Pd solute atom at the Σ9 (114) symmetric tilt grain boundary about the [1-10] axis in body-centred cubic Mo, one Mo atom replaced by solute per 0.84 nm² of GB, 1.5 Å from the boundary plane by r²SCAN (remark: this method missed its lab check) -> ΔE_seg (bulk Mo substitutional reference, negative = exothermic segregation) -0.86 eV